DFT results

- trirutile iron tellurate(001) slab, top layer FeO2, then TeO2: r²SCAN+U empty surface states below conduction bottom 0.43 eV, tensile surface stress averaged over directions 1.7 N/m
- Te2SeO7(100) slab (Pmn2_1, no. 31), top layer O (out of TeO), then Te (out of TeO), O, SeO3, O, TeO, TeO and O: r²SCAN+rVV10 empty surface states below conduction bottom 0.30 eV, tensile surface stress averaged over directions 0.3 N/m
- SrMg2Bi2 (P-3m1), (10-10) surface, ending in half a plane of Sr over MgBi: r²SCAN+rVV10 empty surface states below conduction bottom 0.19 eV, tensile surface stress averaged over directions -0.3 N/m
- Sr5As2OS(101) slab (P4/mmm, no. 123), top layer half a layer of Sr2O, then Sr: r²SCAN+rVV10 empty surface states below conduction bottom 1.22 eV, tensile surface stress averaged over directions -0.7 N/m
- Sr4(CN2)N2(100) slab (Pnma, no. 62), top layer Sr, then N, N and Sr: r2SCAN (remark: The ionisation energy lies outside the usual range, so it may be wrong) empty surface states below conduction bottom 1.11 eV, tensile surface stress averaged over directions 0.4 N/m
- A-type yttrium(III) oxide(01-11) slab, top layer O, then Y: r2SCAN empty surface states below conduction bottom 0.33 eV, tensile surface stress averaged over directions 2.4 N/m
- MgNi2O3(103) slab (Immm, no. 71), top layer MgNi2O3, then MgNi2O3: r²SCAN+U empty surface states below conduction bottom 0.56 eV, tensile surface stress averaged over directions 3.6 N/m
- BaY2PtO5(101) slab (P4/mbm, no. 127), top layer Y, then O: r2SCAN empty surface states below conduction bottom 1.81 eV, tensile surface stress averaged over directions 1.0 N/m
- CoSF (P2/m), (101) surface, ending in F over S: r2SCAN empty surface states below conduction bottom 0.55 eV, tensile surface stress averaged over directions 1.0 N/m
- chalcostibite copper antimony disulfide(102) slab (Pnma, no. 62), top layer S, then 2 Cu: r²SCAN+rVV10 empty surface states below conduction bottom 0.27 eV, tensile surface stress averaged over directions -0.3 N/m
- orthorhombic Ca2Si (Pnma), (001) surface, ending in Ca over Si: r2SCAN empty surface states below conduction bottom 0.12 eV, tensile surface stress averaged over directions -0.2 N/m
- BaSi2O4(OH)2·2H2O (P21/c), (100) surface, ending in H (out of OH) over half a plane of O2H2, H, O (out of OH) and O: r2SCAN empty surface states below conduction bottom 0.44 eV, tensile surface stress averaged over directions 0.5 N/m
- layered perovskite potassium tetrafluoromanganate(II), (101) facet, top layer half a layer of F, then K: r²SCAN+U empty surface states below conduction bottom 0.33 eV, tensile surface stress averaged over directions -0.1 N/m
- Sr2CaSbN(100) slab (P4/mmm, no. 123), top layer half a layer of SrCaN, then SrSb: r²SCAN+rVV10 empty surface states below conduction bottom 0.17 eV, tensile surface stress averaged over directions 1.0 N/m
- Ca3Al2N4 (P21/c), (010) surface, ending in N over CaAl: r2SCAN empty surface states below conduction bottom 1.23 eV, tensile surface stress averaged over directions 0.0 N/m
- lanthanum cobalt manganite (La2CoMnO6) (R-3, no. 148), (11-20) facet, top layer O, then O and O: r²SCAN+U empty surface states below conduction bottom 0.50 eV, tensile surface stress averaged over directions 1.4 N/m
- ZnGeAsP (I212121), (001) surface, ending in half a plane of As over ZnGe: r2SCAN empty surface states below conduction bottom 0.53 eV, tensile surface stress averaged over directions 1.2 N/m
- AlTiNbO6(110) slab (P4_2nm, no. 102), top layer 3 O, then Al2Ti2Nb2O6: r2SCAN empty surface states below conduction bottom 0.16 eV, tensile surface stress averaged over directions 1.0 N/m
- La3MgAlS7 (P63), (11-20) surface, ending in La over LaS2: r2SCAN empty surface states below conduction bottom 0.16 eV, tensile surface stress averaged over directions 0.3 N/m
- chalcopyrite Ga0.5Al0.5As(110) slab, top layer GaAlAs2, then GaAlAs2: r2SCAN empty surface states below conduction bottom 0.52 eV, tensile surface stress averaged over directions 0.6 N/m
- BaHfN2(001) slab (P4/nmm, no. 129), top layer Ba, then N: r2SCAN empty surface states below conduction bottom 0.37 eV, tensile surface stress averaged over directions 2.3 N/m
- Zn2SiO5(100) slab (Imm2, no. 44), top layer 2 Zn, then 2 O: r2SCAN empty surface states below conduction bottom 0.21 eV, tensile surface stress averaged over directions 3.5 N/m
- Ca5VO6(131) slab (C2/m, no. 12), top layer Ca5VO6, then Ca5VO6: r²SCAN+U empty surface states below conduction bottom 0.94 eV, tensile surface stress averaged over directions 2.1 N/m
- SrV(BO3)2(100) slab (P-1, no. 2), top layer half a layer of O, then B, O, half a layer of O and SrV: r²SCAN+U empty surface states below conduction bottom 0.21 eV, tensile surface stress averaged over directions 0.1 N/m